DFT results

Crystal  Symmetry  Case  Method  Remark  Result
(110) Li₂CaGe surface  #225  11.6 Å thick  SCAN+rVV10  doubtful: it includes the strain energy of another functional's geometry  specific surface energy 0.90 J m⁻²
CaGaI3  C2/m  (110) surface, 19.4 Å film  TASK  -  IP 6.16 eV